TiAl4 (C2/m), (1 0 0) face, film thickness 10.9 Å | DFT (LDA) | N(E) within ~0.2 eV of E_F 0.509 states/eV per atom
α-titanium, (11-20) face, film thickness 7.3 Å | DFT (LDA) (remark: doubtful) | N(E) within ~0.2 eV of E_F 1.192 states/eV per atom
FePtNi2 (Imma), (110) surface, 4.2 Å film | BLYP | N(E) within ~0.2 eV of E_F 1.056 states/eV per atom | spin polarization near the Fermi level -71.98 % | maximum spin magnetic moment on a single atom 3.038 Bohr magnetons
RhPt (R-3m), (10-10) face, film thickness 5.5 Å | DFT-PBE | N(E) within ~0.2 eV of E_F 1.805 states/eV per atom
NbWS4 (Cm), sheet, 1 ML | DFT (LDA) | N(E) within ~0.2 eV of E_F 0.467 states/eV per atom
NbWGe2Si2 (C2/m), (1 0 0) face, film thickness 4.1 Å | DFT-r2SCAN | N(E) within ~0.2 eV of E_F 0.723 states/eV per atom
Hf3TiC2N2 (P4mm), (1 1 0) face, film thickness 11.4 Å | DFT-PBE | N(E) within ~0.2 eV of E_F 0.227 states/eV per atom
niobium (Nb), (0 0 1) face, film thickness 19.6 Å | WC | N(E) within ~0.2 eV of E_F 1.288 states/eV per atom
ZrTa2C3 (I4/mmm), (0 0 1) face, film thickness 13.5 Å | DFT (LDA) | N(E) within ~0.2 eV of E_F 0.338 states/eV per atom
Sc2Pb (P63/mmc), (10-10) face, film thickness 13.3 Å | DFT-PBE | N(E) within ~0.2 eV of E_F 1.639 states/eV per atom
TaW2Si6 (C2/m), (100) surface, 11.9 Å film | DFT-r2SCAN | N(E) within ~0.2 eV of E_F 0.451 states/eV per atom
Ti2Ni2GeSi (P21/m), (0 1 0) face, film thickness 7.3 Å | DFT (LDA) | N(E) within ~0.2 eV of E_F 1.038 states/eV per atom
TiCuAl2 (Pmn21), (1 0 0) face, film thickness 8.2 Å | DFT-PBEsol | N(E) within ~0.2 eV of E_F 0.729 states/eV per atom
GaAl2 (I4/mmm) | SCAN | N(E) within ~0.2 eV of E_F 0.395 states/eV per atom
Pt2GeSi (P21/m), (0 1 0) face, film thickness 3.7 Å | rSCAN | N(E) within ~0.2 eV of E_F 0.559 states/eV per atom
B2 CuZn, (1 1 0) face, film thickness 12.3 Å | DFT-PBEsol | N(E) within ~0.2 eV of E_F 0.292 states/eV per atom